| formula | theory | remark | ΔH<sub>rxn</sub>(298 K) [eV] |
|---|---|---|---|
| reaction MoH2Cp2(g) + 4 CH3CH2OH(g) → Mo(s) + 4 CH3CHO(g) + 5 C2H4(g) | ωB97M(2) with measured sublimation enthalpies | the same calculation in ωB97M-V missed its lab check | 3.18 |